Simulation summary

Within r²SCAN, BaCe2ZnN4 (Cmcm, orthorhombic) is found to have an electric field gradient Vzz at Zn of -3.78 ×10²¹ V/m², a η of the EFG at Zn of 1, a magnitude of CQ(Zn) of 11.1 MHz and a highest nuclear quadrupole resonance frequency of zinc of 2.95 MHz.

Within r²SCAN, Pd4CuSb (C2/m) is found to have an electric field gradient Vzz at Cu of 3.80 ×10²¹ V/m², a η of the EFG at Cu of 0.77, a magnitude of CQ(Cu) of 20.2 MHz, a highest nuclear quadrupole resonance frequency of copper of 11.1 MHz, an electric field gradient Vzz at Sb of 5.03 ×10²¹ V/m² and a η of the EFG at Sb of 0.13.

Within r²SCAN+U+rVV10, Cs2CaVCl6 (Fm-3m, cubic) is found to have an electric field gradient Vzz at Cl of 7.13 ×10²¹ V/m², a η of the EFG at Cl of 0.00, a magnitude of CQ(Cl) of 14.1 MHz and a highest nuclear quadrupole resonance frequency of chlorine of 7.04 MHz.

Within r²SCAN, Ni2IrZn8 (Cmmm, orthorhombic) is found to have an electric field gradient Vzz at Ni of -1.03 ×10²¹ V/m², a η of the EFG at Ni of 0.87, a magnitude of CQ(Ni) of 4.02 MHz and a highest nuclear quadrupole resonance frequency of nickel of 2.25 MHz.

Sr3Mg4In4 (Immm, orthorhombic) was studied in r²SCAN, where its electric field gradient Vzz at Mg equals -0.57 ×10²¹ V/m², its η of the EFG at Mg equals 0.46, its magnitude of CQ(Mg) equals 2.73 MHz and its highest nuclear quadrupole resonance frequency of magnesium equals 0.789 MHz.

NaSeO2Cl (P21/m, monoclinic) was studied in r²SCAN, where its electric field gradient Vzz at Cl equals -1.34 ×10²¹ V/m², its η of the EFG at Cl equals 0.92, its magnitude of CQ(Cl) equals 2.64 MHz and its highest nuclear quadrupole resonance frequency of chlorine equals 1.49 MHz.

Within r²SCAN+rVV10, BSeF (P3m1, trigonal) is found to have an electric field gradient Vzz at F of 15.0 ×10²¹ V/m² and a η of the EFG at F of 0.00.

Within r²SCAN, Sc4MgRhCu2 (R-3m, rhombohedral) is found to have an electric field gradient Vzz at Mg of -0.92 ×10²¹ V/m², a η of the EFG at Mg of 0.00, a magnitude of CQ(Mg) of 4.40 MHz, a highest nuclear quadrupole resonance frequency of magnesium of 1.32 MHz, an electric field gradient Vzz at Rh of 4.28 ×10²¹ V/m² and a η of the EFG at Rh of 0.00.

Within r²SCAN, SrMg3Ga2 (C2/m) is found to have an electric field gradient Vzz at Sr of 1.37 ×10²¹ V/m², a η of the EFG at Sr of 0.74, a magnitude of CQ(Sr) of 10.1 MHz and a highest nuclear quadrupole resonance frequency of strontium of 1.61 MHz.

Ca2Rh3IrGa4 (P-4m2, tetragonal) was studied in r²SCAN, where its electric field gradient Vzz at Ca equals 0.34 ×10²¹ V/m², its η of the EFG at Ca equals 0.24, its magnitude of CQ(Ca) equals 0.340 MHz and its highest nuclear quadrupole resonance frequency of calcium equals 0.072 MHz.

Within r²SCAN+U, Cs3Tl2NpF9 (P-3m1) is found to have an electric field gradient Vzz at Tl of -3.87 ×10²¹ V/m² and a η of the EFG at Tl of 0.00.

Ni5P6TeO24 (R3, rhombohedral) was studied in r²SCAN+U, where its electric field gradient Vzz at Te equals -0.40 ×10²¹ V/m² and its η of the EFG at Te equals 0.00.

Rb2LiRhF6 (Fm-3m, cubic) was studied in r²SCAN, where its electric field gradient Vzz at Rb equals 0.00 ×10²¹ V/m², its electric field gradient Vzz at Li equals 0.00 ×10²¹ V/m², its electric field gradient Vzz at Rh equals 0.00 ×10²¹ V/m², its electric field gradient Vzz at F equals 15.5 ×10²¹ V/m² and its η of the EFG at F equals 0.00.

Ba2AgF8 (Immm) was studied in r²SCAN, where its electric field gradient Vzz at Ag equals -17.8 ×10²¹ V/m², its η of the EFG at Ag equals 0.38, its electric field gradient Vzz at Ba equals 0.104 ×10²¹ V/m², its η of the EFG at Ba equals 0.04, its magnitude of CQ(Ba) equals 0.591 MHz and its highest nuclear quadrupole resonance frequency of barium equals 0.296 MHz.

ordered RhIn0.5Ga0.5 (P4/mmm, tetragonal) was studied in r²SCAN, where its electric field gradient Vzz at Ga equals -0.38 ×10²¹ V/m², its η of the EFG at Ga equals 0.00, its magnitude of CQ(Ga) equals 1.57 MHz and its highest nuclear quadrupole resonance frequency of gallium equals 0.787 MHz.

Tl2InCrBr6 (P21/c, monoclinic) was studied in r²SCAN+U+rVV10, where its electric field gradient Vzz at Tl equals -4.26 ×10²¹ V/m², its η of the EFG at Tl equals 0.31, its electric field gradient Vzz at In equals 2.26 ×10²¹ V/m², its η of the EFG at In equals 0.40, its magnitude of CQ(In) equals 42.1 MHz and its highest nuclear quadrupole resonance frequency of indium equals 6.93 MHz.

K3Bi3USe8 (R-3m) was studied in r²SCAN+rVV10, where its electric field gradient Vzz at K equals -1.25 ×10²¹ V/m², its η of the EFG at K equals 0.23, its magnitude of CQ(K) equals 1.83 MHz, its highest nuclear quadrupole resonance frequency of potassium equals 0.922 MHz, its electric field gradient Vzz at Bi equals 7.36 ×10²¹ V/m² and its η of the EFG at Bi equals 0.72.

Zn2In2O5 (P63/mmc, hexagonal) was studied in r²SCAN, where its electric field gradient Vzz at Zn equals -1.54 ×10²¹ V/m², its η of the EFG at Zn equals 0.00, its magnitude of CQ(Zn) equals 4.54 MHz and its highest nuclear quadrupole resonance frequency of zinc equals 1.36 MHz.

ZrCu2Al2 (P4/nmm, tetragonal) was studied in r²SCAN, where its electric field gradient Vzz at Zr equals 4.55 ×10²¹ V/m², its η of the EFG at Zr equals 0.00, its magnitude of CQ(Zr) equals 19.4 MHz and its highest nuclear quadrupole resonance frequency of zirconium equals 5.81 MHz.

stranskiite (CuZn2(AsO4)2) was studied in r²SCAN, where its electric field gradient Vzz at Cu equals -9.01 ×10²¹ V/m², its η of the EFG at Cu equals 0.18, its magnitude of CQ(Cu) equals 47.9 MHz, its highest nuclear quadrupole resonance frequency of copper equals 24.1 MHz, its electric field gradient Vzz at Zn equals -3.18 ×10²¹ V/m² and its η of the EFG at Zn equals 0.77.

Within r²SCAN, Hf2TiNi3PdAs4 (Pm, monoclinic) is found to have an electric field gradient Vzz at Ti of -2.35 ×10²¹ V/m², a η of the EFG at Ti of 0.64, a magnitude of CQ(Ti) of 14.0 MHz and a highest nuclear quadrupole resonance frequency of titanium of 2.88 MHz.

Within r²SCAN, LaOsN3 (P21/c, monoclinic) is found to have an electric field gradient Vzz at La of 13.9 ×10²¹ V/m², a η of the EFG at La of 0.13, a magnitude of CQ(La) of 69.3 MHz and a highest nuclear quadrupole resonance frequency of lanthanum of 14.8 MHz.

BeInPO4 (Pna21, orthorhombic) was studied in r²SCAN, where its electric field gradient Vzz at Be equals -0.082 ×10²¹ V/m², its η of the EFG at Be equals 0.59, its magnitude of CQ(Be) equals 0.105 MHz, its highest nuclear quadrupole resonance frequency of beryllium equals 0.055 MHz, its electric field gradient Vzz at In equals -7.76 ×10²¹ V/m² and its η of the EFG at In equals 0.62.

Within r²SCAN+rVV10, C3H10Cd2N2Se2 (Cmc21, orthorhombic) is found to have an electric field gradient Vzz at Se of 3.39 ×10²¹ V/m² and a η of the EFG at Se of 0.73.